formula; system; method; remark; result
Si₂Cl₆(ads) on Si-terminated MoSi₂(112), tetragonal phase; -; detailed balance with unit sticking on optB88-vdW//rev-vdW-DF2; the same calculation in rev-vdW-DF2 missed its lab check on binding energies; "log10 of the rate constant for desorption in s⁻¹ at 200 °C 9.8; log10 of the rate constant for desorption in s⁻¹ at 300 °C 11.0; log10 of the rate constant for desorption in s⁻¹ at 400 °C 11.8"
W (110), bare; "reaction HfCp(NMe2)3 → C11H22HfN3* + H* (by C-H scission; HfCp(NMe2)3 = (cyclopentadienyl)tris(dimethylamido)hafnium) at a full inhibitor layer of CF3COOH (bound by CF3COOH → C2OF3* + O* + ½ H2; 3.4 per nm²), 1.48 nm² cell"; optB88-vdW//r2SCAN+rVV10; "not checked against measurements; a product has no bond to the surface, and might desorb"; reaction energy to the adsorbed products, relative to the separated reactants -2.11 eV
methylated amorphous SiO2 (a model of SiOCH), with 2.8 Si-CH3 and 1.4 OH per nm², carrying the product of O-H* + Ru(EtCp)2 → O-Ru(EtCp)* + EtCpH; reaction Ru(EtCp)* + H2 → RuH(EtCp)* + H* (with that H on an atom that held the fragment), 1.45 nm² cell; rev-vdW-DF2//r2SCAN+rVV10; "not checked against measurements; one patch of a glass that a learned potential made; the precursor's own reaction is doubtful; the slab may have a lower form"; "reaction barrier from the adsorbed state 0.98 eV; transition-state energy referenced to the reactants at infinite separation 0.55 eV; reaction energy to the adsorbed products, relative to the separated reactants 0.50 eV"
Cl_O in amorphous In-Ga-Zn-O (In:Ga:Zn = 1:3:6); -; r2SCAN; "a learned potential made the glass; not checked against measurements; some of its traps are shallow in r2SCAN, and may ionise in a larger cell"; standard deviation of the ε(+1/-1) transition level across defect sites 0.41 eV
sinoite (Si₂N₂O); silicon-site vacancy (V_{Si}), net spin 0 μB at charge -2 and 1 μB at charge -3, in a metastable form at charge -3; HISS + one-dimensional multiphonon theory with HSE06 coupling; "a lower electronic state was found; the carrier changes its orbital on the way; one vibration describes it poorly; from an extrapolated curve; the repulsion is overstated; depends on where the coupling is taken; such values missed their lab check badly, and real capture can be far faster"; σn(T = 300 K) for direct multiphonon capture of an electron at a defect of charge -2 1.7e-23 cm²
a-In–Ga–Zn–O with cation ratio In:Ga:Zn = 5:1:6; "Zn atom (bonded to 4 O; 3.69 Å from the defect) at an O vacancy holding one H (charge +1; as H on metal; the missing O was bonded to 2 In and 2 Zn; nearest metals Zn at 2.2 Å, In at 2.2 Å, Zn at 2.6 Å, Zn at 2.6 Å and In at 2.7 Å)"; LAK on r2SCAN geometries; "such values missed their lab check; a learned potential made the glass"; ⁶⁷Zn C_Q 15.3 MHz
a single Ir adatom on Si(111), with one F on each top Si atom; -; HSE06//r2SCAN+rVV10; "the same calculation in r2SCAN+rVV10 missed its lab check on barriers; it lies within the top layers, so is no ordinary adatom; may depend on the cell and k-mesh; an idealized termination"; minimum activation energy for surface diffusion by hopping 1.972 eV
Ru(dmpd)2 adsorbed on Ru(10-11); dmpd: 2,4-dimethylpentadienyl; detailed balance with unit sticking on optB88-vdW//rev-vdW-DF2; the same calculation in rev-vdW-DF2 missed its lab check on binding energies; "log10 of the rate constant for desorption in s⁻¹ at 200 °C 3.7; log10 of the rate constant for desorption in s⁻¹ at 300 °C 6.1; log10 of the rate constant for desorption in s⁻¹ at 400 °C 7.7"
SrZrO₃ (perovskite); (001) film at -3% biaxial strain, space group P21/m, pseudocubic axes a ≤ b; PBEsol; not checked against measurements; "length of lattice vector a 3.967 Å; length of lattice vector b 3.967 Å; c 4.190 Å; volume per formula unit 65.93 Å3; average bond angle at anions shared by neighboring octahedra 153.8 deg; maximum deviation of the cell angles from 90° 0.2 deg"
bare monoclinic-phase HfO₂ (1̄11) substrate; "C atom (bonded to 3 H and C; one of 2 alike) of intact adsorbed Ru(EtCp)2, coverage 0.76 per nm²"; r2SCAN+rVV10; -; "C–H bond length 1.09 Å; interatomic distance between bonded C atoms 1.52 Å; height relative to the topmost heavy atom of the surface before adsorption 3.4 Å"
dissociation of gaseous P(OH)₃ into P(OH)₂ and OH; -; PBE0-D3(BJ)//ωB97X-D3(BJ); not checked against measurements; bond dissociation energy D_0 4.33 eV
oxygen interstitial (O_i) in amorphous In₂O₃; at a site where it rests at charge 0 as a peroxide ion, with O bonded to In at 2.13 Å, In at 2.32 Å, and O bonded to In at 2.18 Å, In at 2.20 Å, In at 2.47 Å, Fermi level at the conduction band minimum, against ½O2; HSE06 (relaxed in HSE06); "a learned potential made the glass; not checked against measurements, and a related check on crystals missed; one site in one model"; "defect formation energy, q = 0 1.19 eV; defect formation energy, q = -1 0.08 eV; defect formation energy, q = -2 -0.81 eV"